Q: What does PBEsol give for a neutral P-on-Nb antisite in ZrNb2P (space group Cmcm) (24-atom cell, from the pure elements)?
A: The ΔEf is 0.38 eV.

Task: estimate the MS-B86bl result for a neutral Ti_Hf center (site 2 of 2) in orthorhombic Hf2O8TiV (space group Pmmm) (relative to the pure elements, supercell of 36 atoms) (remark: doubtful: it includes the strain energy of another functional's geometry).
Answer: ΔEf 1.24 eV